Computed values

[r2SCAN+rVV10] SiMe4 adsorbed on bare Ti(0001), coverage 0.84 per nm², intact (remark: the slab's magnetism is unchecked; the slab's magnetism is probably much exaggerated; some Bader basins are ill defined): Bader charge on the adsorbate (net, positive for electron loss) = -0.13 e